Formula; Space group; Method; net magnetic moment μ [μ_B/atom]
Ta₄LiC₄; I4/m; PBEsol; 0.00